compound  case  functional  remark  result
a-InGaZnO (In:Ga:Zn = 1:1:2)  O atom (bonded to 1 In, 1 Ga and 1 Zn; 2.75 Å from the defect) at an O vacancy holding one H (charge +1; as H on metal; the missing O was bonded to 2 Ga and 1 Zn; nearest metals Ga at 1.8 Å, Zn at 2.2 Å, Ga at 2.9 Å, Zn at 3.1 Å and Zn at 3.2 Å)  r²SCAN  not checked against measurements; a learned potential made the glass; includes a lasting rearrangement of the glass; without the cell's charged background, about 0.2 eV higher per unit of positive charge; with the core hole its sign may differ  initial-state ΔBE(O 1s) vs. the O mean in the defect-free film 0.30 eV; initial-state contribution to the O 1s binding energy shift, referenced to the same atom with no defect present 0.39 eV
a-InGaZnO (In:Ga:Zn = 1:1:4)  O atom (bonded to 1 In, 1 Ga and 2 Zn; 3.24 Å from the defect) at an O vacancy (charge +2; the missing O was bonded to 1 In and 3 Zn; nearest metals Zn at 1.8 Å, Zn at 2.0 Å, Zn at 2.2 Å, In at 2.4 Å and Ga at 3.5 Å)  r²SCAN  not checked against measurements; a learned potential made the glass; without the cell's charged background, about 0.2 eV higher per unit of positive charge; with the core hole its sign may differ  initial-state ΔBE(O 1s) vs. the O mean in the defect-free film 0.68 eV; initial-state contribution to the O 1s binding energy shift, referenced to the same atom with no defect present 0.18 eV
a-InGaZnO (In:Ga:Zn = 5:1:6)  O atom (bonded to 2 In and 1 Ga; 3.87 Å from the defect) at interstitial H (charge -1; as H on metal; nearest metals Zn at 1.6 Å, In at 2.0 Å, Zn at 2.4 Å, Zn at 2.6 Å and Zn at 3.2 Å)  r²SCAN  not checked against measurements; a learned potential made the glass; usually not the lowest form at this charge; includes a lasting rearrangement of the glass; without the cell's charged background, about 0.2 eV higher per unit of positive charge; with the core hole its sign may differ  initial-state ΔBE(O 1s) vs. the O mean in the defect-free film -0.25 eV; initial-state contribution to the O 1s binding energy shift, referenced to the same atom with no defect present -0.30 eV
a-GaZnO (Ga:Zn = 1:5)  O atom (neighbours Ga at 1.80 Å (which has 4 O), Zn at 1.89 Å (4 O), Zn at 1.98 Å (4 O)), defect-free, quenched sample 3  r²SCAN  not checked against measurements; a learned potential made the glass  initial-state ΔBE(O 1s) vs. the O mean in the defect-free film -0.51 eV
amorphous In-Ga-Zn oxide (In:Ga:Zn = 10:1:1)  O atom (of a hydroxyl; neighbours Zn at 2.05 Å (which has 5 O), In at 2.26 Å (6 O), In at 2.27 Å (6 O); H at 0.968 Å; 0.97 Å from the defect) at interstitial H (charge +1; as a hydroxyl; nearest metals Zn at 2.5 Å, In at 2.7 Å, In at 2.8 Å, In at 2.8 Å and In at 3.4 Å)  r²SCAN  not checked against measurements; a learned potential made the glass; without the cell's charged background, about 0.2 eV higher per unit of positive charge; with the core hole its sign may differ  initial-state ΔBE(O 1s) vs. the O mean in the defect-free film 0.91 eV; initial-state contribution to the O 1s binding energy shift, referenced to the same atom with no defect present 1.67 eV
a-InGaZnO (In:Ga:Zn = 1:3:2)  O atom (bonded to 1 In, 2 Ga and 1 Zn; 3.05 Å from the defect) at an O vacancy (charge 0; the missing O was bonded to 1 In and 2 Zn; nearest metals Zn at 1.8 Å, In at 1.8 Å, Zn at 1.8 Å, In at 3.4 Å and In at 3.4 Å)  r²SCAN  not checked against measurements; a learned potential made the glass; with the core hole its sign may differ  initial-state ΔBE(O 1s) vs. the O mean in the defect-free film 0.19 eV; initial-state contribution to the O 1s binding energy shift, referenced to the same atom with no defect present 0.04 eV
a-InGaZnO (In:Ga:Zn = 2:1:3)  O atom (bonded to 2 In and 2 Zn; 3.37 Å from the defect) at an O vacancy (charge +2; the missing O was bonded to 2 In and 1 Zn; nearest metals Zn at 2.1 Å, In at 2.4 Å, In at 2.8 Å, Zn at 3.1 Å and Zn at 3.1 Å)  r²SCAN  not checked against measurements; a learned potential made the glass; includes a lasting rearrangement of the glass; without the cell's charged background, about 0.2 eV higher per unit of positive charge; with the core hole its sign may differ  initial-state ΔBE(O 1s) vs. the O mean in the defect-free film 0.07 eV; initial-state contribution to the O 1s binding energy shift, referenced to the same atom with no defect present 0.05 eV
amorphous Ga-Zn oxide (Ga:Zn = 5:1)  O atom (bonded to 2 Ga and 1 Zn; 2.97 Å from the defect) at an O vacancy with one H 2.8 Å away (charge -1; as H on metal; the missing O was bonded to 3 Ga; the metals nearest to the vacant site are Ga at 1.5 Å, Ga at 1.6 Å, Ga at 2.3 Å, Ga at 2.9 Å and Ga at 3.1 Å)  r²SCAN  not checked against measurements; a learned potential made the glass; metals trap two of the electrons; without the cell's charged background, about 0.2 eV higher per unit of positive charge; with the core hole its sign may differ  initial-state ΔBE(O 1s) vs. the O mean in the defect-free film -0.25 eV; initial-state contribution to the O 1s binding energy shift, referenced to the same atom with no defect present -0.19 eV
amorphous InGaZnO4 quenched at 3 K/ps  O atom (bonded to 2 In and 1 Zn; 3.49 Å from the defect) at an O vacancy with one H 3.4 Å away (charge -1; as H on metal; the missing O was bonded to 2 Ga and 2 Zn; the metals nearest to the vacant site are Zn at 1.3 Å, Zn at 1.6 Å, Ga at 2.3 Å, In at 2.8 Å and Ga at 3.2 Å)  r²SCAN  not checked against measurements; a learned potential made the glass; it may ionize in a larger cell; metals trap two of the electrons, and in HSE06 such forms are almost never as stable as charge +1; without the cell's charged background, about 0.2 eV higher per unit of positive charge; with the core hole its sign may differ  initial-state ΔBE(O 1s) vs. the O mean in the defect-free film -0.19 eV; initial-state contribution to the O 1s binding energy shift, referenced to the same atom with no defect present -0.22 eV
glassy Ga2O3  O atom (bonded to 3 Ga; 3.83 Å from the defect) at interstitial H (charge -1; as a hydroxyl; nearest metals Ga at 2.4 Å, Ga at 2.4 Å, Ga at 2.5 Å, Ga at 3.0 Å and Ga at 3.2 Å)  r²SCAN  not checked against measurements; a learned potential made the glass; metals trap two of the electrons; without the cell's charged background, about 0.2 eV higher per unit of positive charge; with the core hole its sign may differ  initial-state ΔBE(O 1s) vs. the O mean in the defect-free film 0.41 eV; initial-state contribution to the O 1s binding energy shift, referenced to the same atom with no defect present 0.18 eV
amorphous In-Ga-Zn oxide (In:Ga:Zn = 1:3:6)  O atom (bonded to 1 Ga and 2 Zn; 3.49 Å from the defect) at an O vacancy holding two H (charge 0; as two H on metals; the missing O was bonded to 1 Ga and 3 Zn; nearest metals Ga at 1.6 Å, Zn at 2.1 Å, Zn at 2.2 Å, Zn at 2.7 Å and Zn at 3.4 Å)  r²SCAN  not checked against measurements; a learned potential made the glass; with the core hole its sign may differ  initial-state ΔBE(O 1s) vs. the O mean in the defect-free film -0.25 eV; initial-state contribution to the O 1s binding energy shift, referenced to the same atom with no defect present -0.03 eV
a-InGaO (In:Ga = 1:2)  O atom (bonded to 1 In and 2 Ga; 2.89 Å from the defect) at interstitial H (charge -1; as a hydroxyl; nearest metals Ga at 2.5 Å, In at 2.7 Å, Ga at 3.1 Å, In at 3.2 Å and Ga at 3.2 Å)  r²SCAN  not checked against measurements; a learned potential made the glass; the structure isn't a minimum in HSE06; metals trap two of the electrons, and in HSE06 such forms are almost never as stable as charge +1; includes a lasting rearrangement of the glass; without the cell's charged background, about 0.2 eV higher per unit of positive charge; with the core hole its sign may differ  initial-state ΔBE(O 1s) vs. the O mean in the defect-free film -0.14 eV; initial-state contribution to the O 1s binding energy shift, referenced to the same atom with no defect present -0.08 eV
a-GaZnO (Ga:Zn = 1:1)  O atom (bonded to 1 Ga and 3 Zn; to 4 Zn without the defect; 2.68 Å from the defect) at an O vacancy with one H 2.2 Å away (charge -1; as H on metal; the missing O was bonded to 1 Ga and 3 Zn; the metals nearest to the vacant site are Ga at 1.5 Å, Zn at 1.7 Å, Zn at 1.8 Å, Zn at 2.0 Å and Ga at 3.3 Å)  r²SCAN  not checked against measurements; a learned potential made the glass; metals trap two of the electrons; without the cell's charged background, about 0.2 eV higher per unit of positive charge; with the core hole its sign may differ  initial-state ΔBE(O 1s) vs. the O mean in the defect-free film -0.28 eV; initial-state contribution to the O 1s binding energy shift, referenced to the same atom with no defect present -0.07 eV
a-InGaO (In:Ga = 2:1)  O atom (bonded to 3 Ga; to 1 In and 2 Ga without the defect; 3.42 Å from the defect) at interstitial H (charge +1; as a hydroxyl; nearest metals Ga at 2.4 Å, In at 2.6 Å, Ga at 2.8 Å, Ga at 2.9 Å and In at 3.0 Å)  r²SCAN  not checked against measurements; a learned potential made the glass; without the cell's charged background, about 0.2 eV higher per unit of positive charge; with the core hole its sign may differ  initial-state ΔBE(O 1s) vs. the O mean in the defect-free film 0.52 eV; initial-state contribution to the O 1s binding energy shift, referenced to the same atom with no defect present 0.79 eV
a-InGaO (In:Ga = 3:1)  O atom (bonded to 3 In and 1 Ga; 2.62 Å from the defect) at interstitial H (charge +1; as a hydroxyl; nearest metals Ga at 2.5 Å, In at 2.6 Å, In at 2.9 Å, In at 3.0 Å and In at 3.1 Å)  r²SCAN  not checked against measurements; a learned potential made the glass; without the cell's charged background, about 0.2 eV higher per unit of positive charge; with the core hole its sign may differ  initial-state ΔBE(O 1s) vs. the O mean in the defect-free film -0.01 eV; initial-state contribution to the O 1s binding energy shift, referenced to the same atom with no defect present 0.03 eV
a-InGaO (In:Ga = 1:5)  O atom (bonded to 1 In and 2 Ga; 2.62 Å from the defect) at interstitial H (charge -1; as H on metal; nearest metals In at 1.8 Å, Ga at 2.5 Å, Ga at 2.7 Å, Ga at 2.9 Å and Ga at 3.0 Å)  r²SCAN  not checked against measurements; a learned potential made the glass; usually not the lowest form at this charge; without the cell's charged background, about 0.2 eV higher per unit of positive charge; with the core hole its sign may differ  initial-state ΔBE(O 1s) vs. the O mean in the defect-free film -0.51 eV; initial-state contribution to the O 1s binding energy shift, referenced to the same atom with no defect present -0.65 eV
a-InZnO (In:Zn = 1:2)  O atom (bonded to 3 In and 1 Zn; 3.41 Å from the defect) at an O vacancy (charge 0; the missing O was bonded to 4 Zn; nearest metals Zn at 1.6 Å, Zn at 1.7 Å, Zn at 1.8 Å, Zn at 2.4 Å and Zn at 3.4 Å)  r²SCAN  not checked against measurements; a learned potential made the glass; with the core hole its sign may differ  initial-state ΔBE(O 1s) vs. the O mean in the defect-free film 0.21 eV; initial-state contribution to the O 1s binding energy shift, referenced to the same atom with no defect present -0.10 eV
amorphous In-Ga oxide (In:Ga = 1:1)  O atom (bonded to 3 In and 1 Ga; 3.00 Å from the defect) at interstitial H (charge -1; as a hydroxyl; nearest metals In at 2.4 Å, Ga at 2.6 Å, In at 2.8 Å, Ga at 3.1 Å and Ga at 3.3 Å)  r²SCAN  not checked against measurements; a learned potential made the glass; metals trap two of the electrons, and in HSE06 such forms are almost never as stable as charge +1; without the cell's charged background, about 0.2 eV higher per unit of positive charge; with the core hole its sign may differ  initial-state ΔBE(O 1s) vs. the O mean in the defect-free film -0.01 eV; initial-state contribution to the O 1s binding energy shift, referenced to the same atom with no defect present 0.08 eV
amorphous In-Ga-Zn oxide (In:Ga:Zn = 1:4:1)  O atom (bonded to 3 Ga; 2.66 Å from the defect) at an O vacancy (charge 0; the missing O was bonded to 3 Ga; nearest metals Ga at 1.4 Å, Ga at 1.7 Å, Ga at 2.0 Å, Ga at 3.3 Å and Ga at 3.7 Å)  r²SCAN  not checked against measurements; a learned potential made the glass; includes a lasting rearrangement of the glass; with the core hole its sign may differ  initial-state ΔBE(O 1s) vs. the O mean in the defect-free film 0.41 eV; initial-state contribution to the O 1s binding energy shift, referenced to the same atom with no defect present 0.76 eV
a-InGaZnO (In:Ga:Zn = 2:3:1)  O atom (bonded to 1 In and 2 Ga; 3.25 Å from the defect) at an O vacancy holding one H (charge -1; as H on metal; the missing O was bonded to 2 In and 2 Ga; nearest metals Ga at 1.8 Å, In at 2.4 Å, Ga at 2.5 Å, In at 3.1 Å and In at 3.3 Å)  r²SCAN  not checked against measurements; a learned potential made the glass; it may ionize in a larger cell; metals trap two of the electrons, and in HSE06 such forms are almost never as stable as charge +1; without the cell's charged background, about 0.2 eV higher per unit of positive charge; with the core hole its sign may differ  initial-state ΔBE(O 1s) vs. the O mean in the defect-free film 0.39 eV; initial-state contribution to the O 1s binding energy shift, referenced to the same atom with no defect present 0.20 eV
amorphous In-Zn oxide (In:Zn = 2:1)  O atom (bonded to 3 In and 1 Zn; 2.22 Å from the defect) at interstitial H (charge -1; as a hydroxyl; nearest metals Zn at 2.2 Å, In at 2.3 Å, In at 2.4 Å, In at 2.6 Å and Zn at 2.7 Å)  r²SCAN  not checked against measurements; a learned potential made the glass; it may ionize in a larger cell; metals trap two of the electrons, and in HSE06 such forms are almost never as stable as charge +1; includes a lasting rearrangement of the glass; without the cell's charged background, about 0.2 eV higher per unit of positive charge; with the core hole its sign may differ  initial-state ΔBE(O 1s) vs. the O mean in the defect-free film -0.10 eV; initial-state contribution to the O 1s binding energy shift, referenced to the same atom with no defect present -0.17 eV
a-GaZnO (Ga:Zn = 1:2)  O atom (bonded to 2 Ga and 1 Zn; 2.81 Å from the defect) at interstitial H (charge -1; as H on metal; nearest metals Ga at 1.6 Å, Ga at 2.4 Å, Zn at 3.0 Å, Zn at 3.2 Å and Zn at 3.3 Å)  r²SCAN  not checked against measurements; a learned potential made the glass; usually not the lowest form at this charge; includes a lasting rearrangement of the glass; without the cell's charged background, about 0.2 eV higher per unit of positive charge; with the core hole its sign may differ  initial-state ΔBE(O 1s) vs. the O mean in the defect-free film -0.03 eV; initial-state contribution to the O 1s binding energy shift, referenced to the same atom with no defect present 0.08 eV
amorphous In2O3  O atom (bonded to 4 In; 2.74 Å from the defect) at an O vacancy (charge 0; the missing O was bonded to 4 In; nearest metals In at 1.9 Å, In at 2.1 Å, In at 2.3 Å, In at 2.8 Å and In at 3.9 Å)  r²SCAN  not checked against measurements; a learned potential made the glass; the structure isn't a minimum in HSE06; it may ionize in a larger cell; with the core hole its sign may differ  initial-state ΔBE(O 1s) vs. the O mean in the defect-free film 0.70 eV; initial-state contribution to the O 1s binding energy shift, referenced to the same atom with no defect present -0.04 eV
a-InGaZnO (In:Ga:Zn = 2:1:1)  O atom (bonded to 2 In, 1 Ga and 1 Zn; 2.74 Å from the defect) at interstitial H (charge -1; as a hydroxyl; nearest metals Ga at 2.2 Å, Zn at 2.3 Å, In at 2.4 Å, In at 3.0 Å and In at 3.0 Å)  r²SCAN  not checked against measurements; a learned potential made the glass; it may ionize in a larger cell; metals trap two of the electrons, and in HSE06 such forms are almost never as stable as charge +1; without the cell's charged background, about 0.2 eV higher per unit of positive charge; with the core hole its sign may differ  initial-state ΔBE(O 1s) vs. the O mean in the defect-free film -0.32 eV; initial-state contribution to the O 1s binding energy shift, referenced to the same atom with no defect present -0.14 eV